* B2 TiRu, -1.6% (110) biaxial strain: r2SCAN meta-GGA DOS within ~0.2 eV of EF 0.240 states/eV per atom, average electron speed at the Fermi level 6.881 10⁵ m/s, E_strain 9.693 meV/atom, mean in-plane normal stress in the tension-positive convention -7.048 GPa
* ZrMoS4 (P-6m2): RPBE (remark: doubtful) DOS within ~0.2 eV of EF 0.169 states/eV per atom
* HfSnSe4, 2D slab, constrained to the HfSnS4 lattice: WC DOS within ~0.2 eV of EF 0.196 states/eV per atom
* Ti5CN4 (I4/m), constrained to the Hf5CN4 lattice: DFT (PBE) DOS within ~0.2 eV of EF 0.454 states/eV per atom
* TaTiRu2 (P4/mmm), -3% biaxial strain in the (100) plane: DFT-LDA DOS within ~0.2 eV of EF 0.762 states/eV per atom, E_strain 25.25 meV/atom, mean in-plane normal stress in the tension-positive convention -8.517 GPa
* Hf2RuNb2N5 (R3m): DFT (PBEsol) (remark: doubtful) DOS within ~0.2 eV of EF 0.264 states/eV per atom
* Nb (Im-3m): DFT-LDA DOS within ~0.2 eV of EF 1.441 states/eV per atom, average electron speed at the Fermi level 5.865 10⁵ m/s
* Sr2TaSnO6 (P4/mmm): DFT-LDA DOS within ~0.2 eV of EF 0.390 states/eV per atom
* PtCuAsS2 (Cmc21), +2.4% uniaxial strain along [010], other dimensions held: r2SCAN meta-GGA (remark: doubtful) DOS within ~0.2 eV of EF 0.081 states/eV per atom
* BaCu3O4 (Cmmm): PBEsol+SOC DOS within ~0.2 eV of EF 0.373 states/eV per atom
* YbPd2Pb2 (I4/mmm), under an applied pressure of 1.5 GPa: r2SCAN meta-GGA DOS within ~0.2 eV of EF 0.414 states/eV per atom
* face-centered cubic Tc: DFT (PBE) DOS within ~0.2 eV of EF 1.127 states/eV per atom, average electron speed at the Fermi level 6.686 10⁵ m/s, Hill shear modulus 139.9 GPa, E_Hill 363.2 GPa, elastic stiffness coefficient c11 435.2 GPa, elastic stiffness coefficient c12 232.1 GPa [lab value: Tc (hcp, P63/mmc): shear modulus 123 GPa (polycrystal, 298 K), Young's modulus 322 GPa]
* WMoCuAl5 (P4/mmm), applied [110]–[001] shear of +2.25%: DFT (PBE) DOS within ~0.2 eV of EF 0.117 states/eV per atom
* W3Pt (Pm-3m): DFT-LDA DOS within ~0.2 eV of EF 0.727 states/eV per atom, average electron speed at the Fermi level 6.516 10⁵ m/s, Hill shear modulus 140.0 GPa, E_Hill 370.2 GPa, elastic stiffness coefficient c11 450.1 GPa, elastic stiffness coefficient c12 296.2 GPa
* orthorhombic PdSi, +4.5% (010) biaxial strain: DFT (PBEsol) DOS within ~0.2 eV of EF 0.301 states/eV per atom, E_strain 17.38 meV/atom, mean in-plane normal stress in the tension-positive convention 4.702 GPa
* Mn2PtPd5 (P4/mmm), constrained to the Mn2PtNi5 lattice: DFT (PBEsol) DOS within ~0.2 eV of EF 0.880 states/eV per atom, degree of spin polarisation around EF 40.66 %, largest on-site spin moment 3.251 μ_B